DFT results

Compound; Space group; Functional; Result
Ag2ZnAsS4; I-42m; PET-OMAD-S (machine-learned potential); formation energy -0.18 eV per atom
Tl2Ga2S3Te; P3m1; r²SCAN+D3(BJ); volume 26.8 Å³ per atom